Simulation summary

Within r²SCAN molecular dynamics, the recoil ejection of AlCl2 from the surface of surface obtained by adding 6.3 Cl atoms per nm² to bare Al(100) (kick along the outward normal to the group AlCl2 as a whole, which has 2 Al-Cl bonds to the surface and whose Al lies 1.81 Å below the highest atom, 1.27 nm² cell at 0 K) (remark: this method missed its lab check on differences between elements' cohesive energies; the threshold for a recoil of one of its atoms alone could be quite different) is found to have a threshold recoil energy at which the Al leaves as AlCl3 of 2.73 eV.

A surface Mo atom (bonded to 10 Mo, and to Cl of the adsorbate; level with the adsorbate-free surface's top heavy atom; one of 9 alike) beside reacted GeCl4 (split into Ge (on Mo) and 4 × Cl (on Mo)) on Mo(110) (clean surface) (coverage 0.89 per nm²) was studied in RPBE ΔSCF on r²SCAN+rVV10 geometries (remark: its lab check passed, but had no case like this; other products may be lower), where its EB(Mo 3d5/2) (EF = 0, calibrated to one experimental line) equals 227.69 eV and its ΔBE(Mo 3d5/2) vs. the substrate peak equals -0.21 eV.

Within G₀W₀@r²SCAN + r²SCAN relaxation energies, C on Zn's site in zinc-blende ZnSe in F-43m (remark: a charge may not be stable; the host's gap may be too narrow; not converged with the cell's size; not checked against measurements) is found to have an ε(+/0) − Ev of 1.44 eV, an ε(0/-) − Ev of 1.56 eV and an ε(-/2-) − Ev of 2.51 eV.

an O vacancy with an extra NH near the interface between amorphous InGaZnO4 and its amorphous SiO2 overlayer (structural model 2) (0.5 Å into the amorphous InGaZnO4 from interface 1) was studied in TASK (remark: one site in one model; a metastable level in HSE06; the glass itself may hold the carrier; the passivant doesn't stay bonded at the defect; includes a wider rearrangement of the stack; an unsure charge correction; the same calculation in HSE06 missed its lab check), where its thermodynamic transition level ε(+5/+4) relative to the valence band maximum of amorphous InGaZnO4 equals 2.45 eV.

The band of the symmetric C-H stretch of CH3 bonded to Si (2 modes per cell) at the reacting site after the step O-H* + O-SiMe2(NMe2)* → (O)2SiMe2* + HNMe2 (earlier: SiMe2(NMe2)2 binds at O-H and loses NMe2 as HNMe2) on hydroxylated α-Al2O3(0001) surface with 15.3 bridging OH groups per nm² (1.4 nm² cell) was studied in DFT-PBEsol (remark: the product may have lower forms), where its average bond length for the stretching mode equals 1.104 angstrom.

A gain peak (mostly the umbrella of CH3 bonded to C) in the infrared difference spectrum (after less before, reacting groups only, field normal to the surface, 20 cm-1 line width) of the step N-H* + Si(nPr)(OMe)3 → N-Si(nPr)(OMe)2* + MeOH on β-Si3N4(0001) with 6.0 NH2 and 6.0 NH per nm² (1.5 nm² cell) was studied in r²SCAN+rVV10 (remark: such values missed their lab check in r2SCAN+rVV10; the product may have lower forms), where its harmonic normal-mode frequency equals 1387 cm⁻¹.

the reaction N2O* → NO* + N* on Ru(0001) precovered with 1.3 dmpd per nm² (1.59 nm² cell, dmpd: 2,4-dimethylpentadienyl) was studied in rev-vdW-DF2 (remark: not checked against measurements), where its ΔrE for separately adsorbed species equals -2.11 eV.

the gas-phase ligand exchange InCl3 + SiF4 → InCl2F + SiClF3 was studied in PW6B95-D3(BJ)//ωB97X-D3(BJ) (remark: not checked against measurements), where its ΔH_rxn at 298 K equals 110.6 kJ/mol.

Within HSE06 on r²SCAN geometries, an O atom (bonded to 3 In and 1 Zn; 3.77 Å from the defect) at an O vacancy with one H 3.4 Å away (charge -1; as H on metal; the missing O was bonded to 3 In and 1 Zn; the metals nearest to the vacant site are In at 1.7 Å, Zn at 2.0 Å, Zn at 2.2 Å, Zn at 2.7 Å and Zn at 3.0 Å) in a-In-Zn-O (cation ratio In:Zn = 1:3) (remark: such values missed their lab check; a learned potential made the glass; it may ionize in a larger cell; metals trap two of the electrons, and in HSE06 such forms are almost never as stable as charge +1; the sign means little, as η is near 1) is found to have a nuclear quadrupole coupling constant C_Q of ¹⁷O of -3.98 MHz.

Within DD-PBE0 on HSE06 geometries, Fe on Ga's site next to Zr on Ga's site in beta-Ga2O3 in C2/m (charge +1, spin 5/2, on the Ga site with 6 O at a mean 2.00 Å and the Ga site with 6 O at a mean 2.00 Å, about C1 symmetry, nucleus: Zr with 6 O at 2.01 to 2.17 Å, part of the defect, 3.13 Å from the atom with the most spin) (remark: not checked against measurements) is found to have a ⁹¹Zr nuclear quadrupole coupling constant (NQCC) of -31.3 MHz.

antipolar orthorhombic (Pbca) Hf0.5Zr0.5O2 with Ag on 6.25% of the cation sites and compensating vacancies on 4.69% of the O sites (stress-free, one quasi-random Hf15Zr15Ag2O61 cell) was studied in DFT-r2SCAN (remark: not checked against measurements), where its E − E_Pca2_1 equals -9.7 meV per formula unit.

Within LAK on r²SCAN geometries, a Zn atom (neighbours O at 1.94, 2.01 and 2.03 Å; H at 1.77 Å; nearest metal Zn at 3.10 Å; 1.77 Å from the defect) at an O vacancy holding one H (charge 0; as H on metal; the missing O was bonded to 1 Ga and 3 Zn; nearest metals Zn at 1.7 Å, Zn at 1.9 Å, Ga at 2.1 Å, Zn at 2.2 Å and In at 3.4 Å) in a-InGaZnO4 (remark: not checked against measurements; a learned potential made the glass; it may ionize in a larger cell; the isotropic part lacks core polarization; this form is never the stable one in HSE06) is found to have a zinc-67 isotropic hyperfine constant of 24.6 MHz, a ⁶⁷Zn hyperfine tensor eigenvalue closest to zero of 21.4 MHz, a principal ⁶⁷Zn hyperfine coupling constant of intermediate magnitude of 22.4 MHz and a largest-magnitude principal value of the ⁶⁷Zn hyperfine tensor of 30.2 MHz.